First-principles data

LaScAl4 (space group Pmma) was studied in r2SCAN meta-GGA, where its electronic DOS in a window of about ±0.4 eV centered on the Fermi energy equals 0.512 states/eV per atom.
C3H9ISn (space group P21/m) was studied in DFT-LDA, where its calculated minimum vertical band gap equals 3.653 eV.
Within DFT (PBEsol), Co6PdGe4 (space group P3m1) is found to have a softest optical mode frequency at q = 0 (negative if unstable) of 60.08 1/cm.
Within HSE03, BSe (space group R-3m) (2 GPa) is found to have a calculated minimum vertical band gap of 3.697 eV and a hole effective mass (harmonic mean over directions) of 0.481 m0.
Ca3Cu2O4Cl2 (space group I4/mmm) (-2% biaxial strain parallel to (100)) was studied in r2SCAN meta-GGA, where its electronic DOS in a window of about ±0.4 eV centered on the Fermi energy equals 0.142 states/eV per atom, its strain energy E_s equals 5.592 meV atom⁻¹ and its ⟨σ_∥⟩ (tension positive) equals -3.026 GPa.
Within DFT (PBEsol), AgCoS2 (space group P63/mmc) is found to have a heat of formation of -0.38 eV per atom.
VPt3 (space group Pm-3m) (+1% biaxial strain parallel to (001)) was studied in DFT (PBEsol) (remark: doubtful), where its Fermi-surface average of v_F equals 2.466 10⁵ m/s.
BaCoCu2 (space group R-3m) was studied in PET-OMat-S (machine-learned potential), where its softest optical mode frequency at q = 0 (negative if unstable) equals 40.65 1/cm.
Within HSE06 hybrid DFT, TiNi2Ga (space group P4/mmm) (-0.8% biaxial strain parallel to (001)) is found to have an electronic DOS in a window of about ±0.2 eV centered on the Fermi energy of 0.517 states/eV per atom and a Fermi-surface average of v_F of 3.909 10⁵ m/s.
URuSn5 (space group P4/mmm) was studied in HSE06 hybrid DFT, where its net spin moment equals 0.34 Bohr magnetons per atom.
Within DFT (PBEsol), LiLa2TaO6 (space group P21/c) (at 6 GPa) is found to have an average volume per atom of 12.0 Å³ per atom.
Within PET-OMat-S (machine-learned potential), K2SrMnV2O8 (space group P-3m1) (remark: without LO-TO splitting) is found to have a highest optical phonon frequency at Γ of 910 1/cm.
Within PBEsol+DMFT, TiBi2ScO6 (space group R3) is found to have a calculated bandgap of 0.00 eV.
Within PET-OMAD-S (machine-learned potential), Pb3HgTe4 (space group P1) is found to have a heat of formation of -0.27 eV per atom.
Measurements on unstrained SiC (6H, P63mc) find a band gap of 2.86 eV (300 K). SiC (space group P-4m2) (+0.5% biaxial strain in the (001) plane) was studied in HSE06 hybrid DFT, where its calculated bandgap equals 0.00 eV.
Rb2NaTa3Se9 (space group P-3m1) was studied in vdW-DF-C09 (remark: doubtful: it includes the strain energy of another functional's geometry), where its heat of formation equals -0.79 eV per atom.
Within DFT-LDA, VMo3S7Se (space group Cm) is found to have an electronic DOS in a window of about ±0.4 eV centered on the Fermi energy of 0.310 states/eV per atom.
CrAu2Ni (space group I-4m2) (under uniaxial strain of -3.6% in the [110] direction, other dimensions fixed) was studied in r2SCAN meta-GGA, where its electronic DOS in a window of about ±0.4 eV centered on the Fermi energy equals 0.783 states/eV per atom and its largest atomic spin magnetic moment equals 3.543 Bohr magnetons.
Sc4PSeS2 (space group P2/m) (-2% biaxial strain in the (100) plane) was studied in r2SCAN meta-GGA, where its average volume per atom equals 18.3 Å³ per atom.
Ir2Ga2Sn (space group P-3m1) was studied in HSE12, where its electronic DOS in a window of about ±0.2 eV centered on the Fermi energy equals 0.314 states/eV per atom, its G_H equals 53.85 GPa, its isotropic Young's modulus in the Voigt–Reuss–Hill (VRH) scheme equals 146.9 GPa, its C11 equals 261.9 GPa, its C12 equals 127.0 GPa and its C13 equals 137.0 GPa.
Ni2VAl (space group Fm-3m) was studied in r2SCAN+SOC, where its electronic DOS in a window of about ±0.2 eV centered on the Fermi energy equals 0.813 states/eV per atom.
Within DFT (PBEsol), Ti2CoNiSi2 (space group R3m) is found to have an electronic DOS in a window of about ±0.2 eV centered on the Fermi energy of 0.669 states/eV per atom.
Within rVV10, Zr4S5Se2Te (space group P3m1) (remark: doubtful: the average over energy may be far from the value at the Fermi level itself, and can even change the other way) is found to have an electronic DOS in a window of about ±0.4 eV centered on the Fermi energy of 0.465 states/eV per atom.
Experimentally, PbO2 (P42/mnm) has a formation enthalpy of -277.4 kJ/mol (plattnerite, 298.15 K). Within TPSS, beta-PbO2 (remark: doubtful: it includes the strain energy of another functional's geometry) is found to have a heat of formation of -0.84 eV per atom.